First-principles data

compound & space group & functional & modulus of rigidity (Hill average) [GPa] & Young's modulus (Voigt–Reuss–Hill average) [GPa] & second-order elastic constant C$_{11}$ [GPa] & second-order elastic constant C$_{12}$ [GPa] & second-order elastic constant C$_{13}$ [GPa] & second-order elastic constant C$_{33}$ [GPa] \\
\hline
YPt$_3$B$_2$ & P6/mmm, No. 191 & MACE-MPA-0 (machine-learned potential) & 95.69 & 249.9 & 336.2 & 129.9 & 163.2 & 351.0 \\